First-principles data

monoclinic hafnium(IV) oxide, hafnium–oxygen divacancy (Va_Hf–Va_O), O site type: 3 × Hf at mean 2.08 Å, spin polarization 2 μB at q = +2 and 1 μB at q = +1 by HSE06 + one-dimensional multiphonon theory (remark: the host also self-traps holes; from an extrapolated curve; such values missed their lab check badly, and real capture can be far faster) → hole-capture cross section of the +1 charge state at 300 K, direct multiphonon process 3e-18 cm², hole-capture cross section of the +1 charge state at 150 K, direct multiphonon process 2e-19 cm², hole-capture cross section of the +1 charge state at 450 K, direct multiphonon process 1.1e-17 cm², direct multiphonon rate coefficient for hole capture at T = 300 K into the defect with initial charge q = +1 2e-11 cm³/s, E_a(σ_p) near 300 K, q = +1 before capture 0.09 eV